formula	space group	functional	result
RbCsCd2As2	P-3m1	HSE	c13 7.49 GPa; c33 33.29 GPa; c44 11.46 GPa; ν_H 0.232; longitudinal sound velocity v_l (polycrystalline) 3.233 km/s; polycrystalline transverse sound velocity 1.910 km/s
B11 TiAu	P4/nmm	r²SCAN	c13 129.1 GPa; c33 213.8 GPa; c44 91.99 GPa; ν_H 0.312; longitudinal sound velocity v_l (polycrystalline) 4.508 km/s; polycrystalline transverse sound velocity 2.356 km/s
Li2SrSe2	P-3m1, no. 164	GGA-PBEsol	c13 24.21 GPa; c33 77.64 GPa; c44 29.55 GPa; ν_H 0.224; longitudinal sound velocity v_l (polycrystalline) 4.468 km/s; polycrystalline transverse sound velocity 2.667 km/s
ordered GaP0.5As0.25Sb0.25	P-42m, no. 111	r²SCAN	c13 50.91 GPa; c33 117.3 GPa; c44 58.64 GPa; ν_H 0.235; empirical-model Hv 7.104 GPa; longitudinal sound velocity v_l (polycrystalline) 5.278 km/s
CsSrP	P4/nmm, no. 129	DFT-LDA	c13 17.18 GPa; c33 41.73 GPa; c44 5.01 GPa; ν_H 0.321; longitudinal sound velocity v_l (polycrystalline) 3.078 km/s; polycrystalline transverse sound velocity 1.580 km/s
CaLaSe2	P4/mmm, no. 123	GGA-PBEsol	c13 17.76 GPa; c33 156.1 GPa; c44 22.64 GPa; ν_H 0.264; longitudinal sound velocity v_l (polycrystalline) 4.647 km/s; polycrystalline transverse sound velocity 2.631 km/s
LaSb2O4I	P4/mmm	GGA-PBEsol	c13 35.00 GPa; c33 83.34 GPa; c44 25.14 GPa; ν_H 0.269; longitudinal sound velocity v_l (polycrystalline) 4.310 km/s; polycrystalline transverse sound velocity 2.421 km/s
IrCu3	I4/mmm, no. 139	GGA-PBEsol	c13 195.1 GPa; c33 257.1 GPa; c44 104.0 GPa; isotropically averaged Drude plasma energy 3.458 eV; Drude plasma frequency for light polarized in the basal plane 3.830 eV; Drude ħω_p (c-axis component) 2.554 eV
Sc2AsSe	R-3m, no. 166	GGA-PBEsol	c13 61.93 GPa; c33 140.7 GPa; c44 74.33 GPa; isotropically averaged Drude plasma energy 4.774 eV; Drude plasma frequency for light polarized in the basal plane 4.943 eV; Drude ħω_p (c-axis component) 4.418 eV
Ca2MgN6C6O6	R-3, no. 148	GGA-PBEsol	c13 20.54 GPa; c33 95.60 GPa; c44 14.43 GPa; ν_H 0.278
BaInGeH	P3m1, no. 156	HISS	c13 19.73 GPa; c33 56.69 GPa; c44 35.55 GPa; ν_H 0.190; longitudinal sound velocity v_l (polycrystalline) 4.006 km/s; polycrystalline transverse sound velocity 2.478 km/s
LiYSSe	R3m, no. 160	GGA-PBEsol	c13 24.45 GPa; c33 71.90 GPa; c44 22.43 GPa; ν_H 0.248; longitudinal sound velocity v_l (polycrystalline) 4.624 km/s; polycrystalline transverse sound velocity 2.677 km/s
Be2AuGaSe4	I-42m, no. 121	PBEsol+D3(BJ)	c13 66.27 GPa; c33 112.8 GPa; c44 37.89 GPa; ν_H 0.329; longitudinal sound velocity v_l (polycrystalline) 4.368 km/s; polycrystalline transverse sound velocity 2.206 km/s
Ta2CO	P3m1	GGA-PBEsol	c13 177.9 GPa; c33 458.1 GPa; c44 64.06 GPa; isotropically averaged Drude plasma energy 2.015 eV; Drude plasma frequency for light polarized in the basal plane 2.219 eV; Drude ħω_p (c-axis component) 1.530 eV
Cs2K2ZnBi2	R-3m, no. 166	SOGGA	c13 3.90 GPa; c33 27.49 GPa; c44 3.47 GPa; ν_H 0.282; longitudinal sound velocity v_l (polycrystalline) 2.085 km/s; polycrystalline transverse sound velocity 1.149 km/s
AuAgCu2	I4/mmm, no. 139	GGA-PBEsol	c13 148.6 GPa; c33 162.7 GPa; c44 79.05 GPa; isotropically averaged Drude plasma energy 8.293 eV; Drude plasma frequency for light polarized in the basal plane 8.200 eV; Drude ħω_p (c-axis component) 8.476 eV